PdFe2Ru (P4/mmm), [100] axis strained uniaxially by -2.4%; MACE-MPA-0 (machine-learned potential); energy relative to the unstrained cell: -0.139 meV/atom; uniaxial stress, positive in tension: 1.642 GPa
wurtzite silicon carbide, ε_biax = -1.5% in the (0001) plane; GFN1-xTB (tight binding); energy relative to the unstrained cell: 8.014 meV/atom; mean in-plane stress, positive in tension: -7.725 GPa
Sn2NiAg5 (Pmm2), [001] axis strained uniaxially by +2.4%; LDA (remark: doubtful); energy relative to the unstrained cell: 2.667 meV/atom
V2NiS4 (C2/m), shear strain of +2.25% between the [100] and [010] directions; PET-OMat-S (machine-learned potential); energy relative to the unstrained cell: 0.960 meV/atom; shear stress: 0.914 GPa